Computed values

TiTe2Se in P21/m / DFT (LDA) / average volume per atom 24 A^3/atom
Ti-Mo-Cu compound Ti2MoCu in P4/mmm / DFT-PBEsol / enthalpy of formation -0.1 eV/atom
LuBa2AsO6 in Fm-3m / DFT-PBEsol / θ_D from the mean sound velocity 490.4 K
strontium gold antimonide (Sr2AuSb) in Amm2 / r2SCAN+D3(BJ) (remark: doubtful: it includes the strain energy of another functional's geometry) / energy relative to the Fm-3m phase 50.31 meV per atom
Cd3MgSeTe3 in Pmm2, uniaxial [010] strain of -1% / DFT-PBEsol (remark: without LO-TO splitting) / highest Γ-point phonon frequency 267 cm^-1
ordered In0.5Al0.5N in Pmc21, (010) biaxial strain, ε_∥ = -2.4%, ε_⊥ = 0 / HSE03 / calculated minimum direct band gap 2.516 eV; vs experimental value: In0.5Al0.5N (alloy, wurtzite, P63mc): optical gap 2.56 eV (film, sputtered on sapphire, degenerate n-type 10^20-10^21 cm-3, Burstein-Moss shifted)
AlBP2 in P3m1 / HSE12 / calculated minimum direct band gap 2.418 eV
copper zinc aluminum sulfide (CuZn2AlS4) in I-4 / DFT-r2SCAN / average volume per atom 19 A^3/atom
Ba-Pt compound BaPt in P63/mmc / DFT-PBEsol (remark: without LO-TO splitting) / highest Γ-point phonon frequency 153 cm^-1
zirconium tantalum silicide (ZrTaSi) in I4/mmm, shear strain of +3% between the [001] and [100] directions / DFT-r2SCAN / density of states N(E) averaged over approximately E_F ± 0.2 eV 0.476 states/eV per atom / strain energy E_s 4.679 meV per atom / shear component of the stress tensor 2.749 GPa
yttrium copper nickel germanide (YCuNiGe2) in I-4m2 / WC / density of states N(E) averaged over approximately E_F ± 0.2 eV 0.396 states/eV per atom
indium(II) oxide in I4/mmm, biaxially strained by +2% in the (001) plane / MS2 / average volume per atom 19 A^3/atom